Calculated properties

DFT (r2SCAN) predicts that an O atom (bonded to 4 Zn; 3.21 Å from the defect) at an O vacancy holding two H (charge +2; as one H on metal and a hydroxyl; the missing O was bonded to 1 Ga and 3 Zn; nearest metals Zn at 1.7 Å, Zn at 2.0 Å, Zn at 2.9 Å, Ga at 3.0 Å and Zn at 3.1 Å) in a-Ga-Zn-O (cation ratio Ga:Zn = 1:2) (remark: not checked against measurements; a learned potential made the glass; includes a lasting rearrangement of the glass; without the cell's charged background, about 0.2 eV higher per unit of positive charge; with the core hole its sign may differ) has an initial-state O 1s binding energy relative to the average for oxygen in the defect-free film of -0.24 eV and an initial-state O 1s core-level binding energy shift relative to the same atom in the defect-free structure of -0.11 eV.
r2SCAN + T-matrix and Boltzmann transport predicts that Fe_i in aluminum antimonide (AlSb) (q = +1, S = 3/2, without phonon–carrier scattering, n_def = 1×10²⁰ cm⁻³) (remark: this method missed its lab check on dopants that give free carriers; the defect's scattering is probably a little low; leaves out scattering by the defect's spin or reorientation) has an average phonon-defect relaxation rate 1/τ at 0.5 THz, force-constant change only of 0.025 ns⁻¹, an average phonon-defect relaxation rate 1/τ at 1 THz, force-constant change only of 0.61 ns⁻¹, an average phonon-defect relaxation rate 1/τ at 1.5 THz, force-constant change only of 14 ns⁻¹, an average phonon-defect relaxation rate 1/τ at 2 THz, force-constant change only of 23 ns⁻¹ and an average phonon-defect relaxation rate 1/τ at 3 THz, force-constant change only of 26 ns⁻¹.